{"formula": "Ti3Cd2C2", "sg": "R-3m, No. 166", "xc": "SCAN", "net magnetic moment [μB per atom]": 0.00}
{"formula": "NaLa2Al3Hf2O12", "sg": "I4_1/acd, No. 142", "xc": "HSE06", "net magnetic moment [μB per atom]": 0.00}
{"formula": "Ti2MoSi", "sg": "F-43m", "xc": "r2SCAN", "net magnetic moment [μB per atom]": 0.05}
{"formula": "LiBeGa4As5", "sg": "I-4", "xc": "r2SCAN", "net magnetic moment [μB per atom]": 0.00}
{"formula": "Fe5CoGa2", "sg": "P4/mmm, No. 123", "xc": "r2SCAN", "net magnetic moment [μB per atom]": 1.79}
{"formula": "V2MnCo2Si", "sg": "I4_1/amd, No. 141", "xc": "r2SCAN", "remark": "the magnetic order is undecided", "net magnetic moment [μB per atom]": 0.00}
{"formula": "Li6BaHf2Ti6O20", "sg": "R-3, No. 148", "xc": "r2SCAN+U", "net magnetic moment [μB per atom]": 0.00}
{"formula": "PbZn6Pd7F42", "sg": "R-3", "xc": "PBEsol", "net magnetic moment [μB per atom]": 0.00}